Simulation summary

PBE+U gives Na5Co2F12 in P1 (remark: the magnetic order is undecided) a net magnetization of 0.05 Bohr magnetons per atom.